{"formula": "Al3Zr5", "sg": "No. 140", "case": "(101) surface, 12.0 Å film", "xc": "DFT (PBEsol)", "theoretical bandgap [eV]": 0.00}
{"formula": "In5ZnMg4", "sg": "No. 2", "case": "(100) surface, 10.1 Å film", "xc": "r²SCAN+D3(BJ)-ATM", "surface energy per unit area [J/m2]": 0.71}